{"compound": "a-HfO2 with a surface OH coverage of 6.7 per nm²", "system": "reaction O-H* + GaMe3 → O-GaMe2* + CH4 (GaMe3 = trimethylgallium) at a full inhibitor layer of aniline (bound by aniline + OH* → C6H6N* + H2O; 4.2 per nm²), less one molecule per cell,, surface cell area 1.19 nm², p = 10 Pa", "method": "transition-state theory on HSE06-D3(BJ)//r2SCAN+rVV10", "remark": "not checked against measurements; one patch of a glass that a learned potential made; with estimated vibrations", "log10 of the net rate per site in s⁻¹ at 150 °C, for this reaction in the absence of competing ones": -1.1, "log10 of the net rate per site in s⁻¹ at 250 °C, for this reaction in the absence of competing ones": -1.5, "log10 of the net rate per site in s⁻¹ at 350 °C, for this reaction in the absence of competing ones": -1.8}